DFT results

Crystal  System  Functional  Remark  Isotropic hyperfine coupling constant of ¹⁷⁷Hf [MHz]  ¹⁷⁷Hf dipolar HFC A$_{dip}$ (A∥ = A$_{iso}$ + 2A_dip) [MHz]
monoclinic hafnium dioxide  Ta-H pair (Ta$_{Hf}$–H$_{i}$), charge -1, spin 1/2, about C1 symmetry, nucleus: Hf with 7 O at 2.01 to 2.28 Å, 3.9 Å from the atom with the most spin  PBEsol on HSE06 geometries  hardly checked against measurements for such a metal; the isotropic part lacks core polarization  8.66  0.46